Calculated properties

* Ca24Co5TiO36 (P-3): r2SCAN+U cell volume per atom 12.2 Å^3/atom
* ordered CdSe0.25S0.75 (Pmn21), Cl_i center: the study of a defect (r2SCAN, against HSE06's band edges, with one trapped carrier's self-interaction removed) E_form (mid-gap Fermi level, growth conditions favoring the defect) 2.16 eV, ΔEf of the interstitial (EF at mid-gap, μ of the pure element) 0.86 eV
* Y2Cu2Ag (Cmmm), (111) surface: DFT-r2SCAN WF 3.49 eV
* RuIn15Sb8P8 (C2): r2SCAN+rVV10 density 5.43 g/cc, energy relative to competing phases 102 meV per atom, cohesive energy 3.23 eV per atom, total DOS at the Fermi energy 0.17 per eV per atom
* YAl2N3 (Cmc21), Se_i center: the study of a defect (r2SCAN, against HSE06's band edges) E_form (mid-gap Fermi level, growth conditions favoring the defect) 6.21 eV, ΔEf of the interstitial (EF at mid-gap, μ of the pure element) 4.41 eV
* (110)-oriented UNiIr surface (Imma): DFT-r2SCAN r²SCAN adsorption energy of F -2.197 eV
* Li6Pt2Cu (P6/mmm): DFT-r2SCAN density 6.83 g/cc, energy relative to competing phases 2 meV per atom, cohesive energy 3.13 eV per atom, total DOS at the Fermi energy 0.27 per eV per atom
* UCu5Al7 (Imm2): DFT-r2SCAN formation energy from the elements -0.30 eV per atom
* LiSbS (P4/nmm): HSE06+D3 theoretical electronic band gap 0.00 eV
* LiBa4Sb3O12 (Im-3m): DFT-r2SCAN density 6.61 g/cc, energy relative to competing phases -41 meV per atom, cohesive energy 4.95 eV per atom
* AgHgS (P21/c): DFT-r2SCAN optical dielectric constant calculated with r2SCAN 9.30
* Pd4S (P-421c): RPBE (remark: −0.59 eV on another face) RPBE-calculated ΔE_ads(H) − ΔE_ads(OH) -0.94 eV
* SnNbO4 (Cm), V_O⁰ center: DFT-r2SCAN change in net spin moment caused by a single vacancy 0.00 μB
* Ba3NiO4 (R-3c): r2SCAN+rVV10 density 6.12 g/cc, energy relative to competing phases 38 meV per atom, cohesive energy 5.31 eV per atom
* AgZn3InS5 (P1), (010) surface: r2SCAN+rVV10 γ_surf 0.51 J/m²
* (20-1)-oriented La3Pd4Al7 surface (C2/m): r2SCAN+rVV10 WF 3.84 eV
* BaMo(AsO4)2 (C2/m): DFT-r2SCAN shear modulus μ 33 GPa, Young modulus 84 GPa
* Sr3CrN4 (Pbca): DFT-r2SCAN formation energy from the elements -1.08 eV per atom
* Pt2ZnAl (P4/mmm): DFT-r2SCAN cell volume per atom 14.3 Å^3/atom
* (11-26)-oriented In6SnBr8 surface (R-3): r2SCAN+rVV10 γ_surf 0.21 J/m²
* Ag2InGaO4 (P2/m): DFT-r2SCAN theoretical electronic band gap 0.78 eV
* U2RhGe2 (C2/m): DFT-r2SCAN bulk modulus B0 94 GPa
* orthorhombic perovskite samarium orthoferrite, ion: O, by: vacancy, directions: 1: a search for hops corrected in HSE06 (with a learned potential, which alone relaxed some or all structures) (remark: here with no correction for the supercell's size) Em(V_O) along the lowest-barrier path (HSE06) 0.53 eV
* Hf12O23 (Pmm2), no spin: DFT-r2SCAN formation energy from the elements -3.66 eV per atom
* Pb5TeO8 (P21/c): DFT-HSE06 cell volume per atom 17.8 Å^3/atom
* (102)-oriented Ag2CuSbTe4 surface (I-42m): r2SCAN+rVV10 γ_surf 0.34 J/m²
* (0001)-oriented Ca2Hg7 surface (P-3m1): RPBE (remark: on (0001), C nearest to Hg, O to Ca) Ea(CO2(g) dissociative adsorption, RPBE) 2.194 eV, DFT-RPBE transition state energy for dissociative chemisorption of CO2 2.19 eV
* orthorhombic praseodymium borate: DFT-r2SCAN formation energy from the elements -3.29 eV per atom
* MnSnI4 (C2/m): r2SCAN+U+rVV10 cell volume per atom 37.6 Å^3/atom
* V3GeN (Cmcm), no spin: DFT-r2SCAN cell volume per atom 11.7 Å^3/atom
* palladium (Fm-3m): DFT-r2SCAN formation energy from the elements 0.00 eV per atom
* Er2Ru3Ge5 (Ibam): DFT-r2SCAN bulk modulus B0 152 GPa